Calculations on the Zr–O complex (Zr_La–Oᵢ) in A-La₂O₃ (charge 0, spin 1/2, about Cs symmetry, nucleus: La with 7 O at 2.37 to 2.71 Å, 2.55 Å from the atom with the most spin, mean of 2 alike) with DFT-HSE06 (remark: this charge is never the stable one; the isotropic part lacks core polarization) yield an A_iso(¹³⁹La) of -11.4 MHz and an anisotropic ¹³⁹La hyperfine coupling constant b (A∥ = a + 2b) of 1.16 MHz.